We ran PBE0-D3(BJ)//ωB97X-D3(BJ) on the gas-phase ligand exchange SiCl(CH2CH3)2(CH3) + Zn(C2H5)2 → SiCl(CH2CH3)3 + Zn(C2H5)(CH3) (remark: not checked against measurements) and found that its enthalpy change of the reaction at 298 K is -10.5 kJ/mol. When an In atom (bonded to 5 O at 2.07 to 2.32 Å) in In-Ga-O in the amorphous phase (In:Ga at. ratio 2:1) (no defects, quench #5) is calculated with r²SCAN with semicore states (remark: such values missed their lab check, which had only other elements; a learned potential made the glass), the ¹¹⁵In NQCC (C_Q) is 158 MHz. When an O atom (in ClMoO2; bonded to Mo, and to Ti of the surface) of reacted MoO2Cl2 (split into ClMoO2 (on O and Ti) and Cl (on Ti)) on bare TiO₂ rutile (110) surface (adsorbate coverage of 0.87 per nm²) is calculated with r²SCAN on r²SCAN+rVV10 geometries (remark: other products may be lower), the Bader charge on O in the ground state is -0.96 e, the Q_Bader of O (final state, incl. core-hole charge) is -0.63 e and the ΔN_Bader of the adsorbate (core-hole state minus ground state, overestimates charge transfer) is 0.31. We ran HISS on the H-F pair (Hᵢ–F_O) in ordered Hf₀.₅Zr₀.₅O₂ (Pc, monoclinic) (O site, 1 Hf + 2 Zr neighbours at a mean 2.11 Å, net moment 1 μB at charge +1 and 0 μB at charge 0, metastable form at charge +1) (remark: one charge is never the lowest (negative U); such values missed their lab check) and found that its vertical luminescence energy for conduction-band electron capture, initial defect charge +1 is 1.88 eV and its vertical defect-to-conduction-band transition energy, initial charge 0 is 5.78 eV. We ran r²SCAN+rVV10 on a 4-atom Re cluster on α-cristobalite SiO2(101) with 2.4 OSiMe3 and 2.4 OH per nm² (lowest flat-lying form) (remark: may include a change of the surface itself; a lower flat form between the capping groups may have been missed; the flat form may be barely stable, or a saddle; the flat form isn't level) and found that its shortest intracluster Re–Re distance is 2.25 Å, its d_min(H_surf) is 1.89 Å, its sum of the Bader charges of the cluster atoms is 0.17 e, its net Hirshfeld spin moment of the cluster is 1.8 Bohr magnetons and its cluster adhesion energy referenced to the unrelaxed gas-phase cluster in its supported shape (positive means bound) is 1.65 eV. When a Cl atom (in Cl3Si; bonded to Si, and to Mg of the surface; Cl-Si 2.07 Å, Cl-surface Mg 2.68 Å) of the adsorbed product of the step Si2Cl6 → SiCl3* + SiCl3* (SiCl3 = trichlorosilyl) on bare MgO(100) (coverage 0.71 per nm²) is calculated with r²SCAN ΔSCF on r²SCAN+rVV10 geometries (remark: not checked against measurements; the product may have lower forms), the E_B(Cl 2p3/2) − E_B(Cl 2p3/2, Cl bonded to Si in Si₂Cl₆ gas) is -1.49 eV, the initial-state contribution to the Cl 2p3/2 core-level shift relative to Cl bonded to Si in gas-phase Si₂Cl₆ is -0.69 eV and the screening contribution to the Cl 2p3/2 binding energy shift with respect to Cl bound to Si in gaseous Si₂Cl₆ is -0.80 eV. When the Ti-Lu pair (Ti_Hf–Lu_Hf) in monoclinic HfO₂ (charge +1, spin 1, about C1 symmetry, nucleus: Ti with 7 O at 1.82 to 2.22 Å, part of the defect, 2.08 Å from the atom with the most spin) is calculated with PBEsol on HSE06 geometries, the N↑ − N↓ in the atom's Voronoi cell is -0.029 electrons. We ran RPBE on a single Cr adatom on the Rh(100) surface (remark: the same calculation in r2SCAN+rVV10 missed its lab check on barriers; may be too low, as the atom has already sunk at this saddle; functionals disagree on its spin) and found that its E_exch, barrier for swapping with a top-layer atom is 0.763 eV.